Computed values

According to LC-ωPBE, Mg2Cd3STe4 (Imm2) has a theoretical electronic band gap of 6.35 eV.
At the OFR2 level, Hf6In2S (Fm-3m) shows a theoretical electronic band gap of 0.15 eV.
At the r2SCAN level, a LiPdH(110) slab (P4/mmm) (film thickness 15.6 Å) shows a theoretical electronic band gap of 0.00 eV.
According to DD-r²SCANH, Ga3BN4 (P-43m) has a theoretical electronic band gap of 4.27 eV.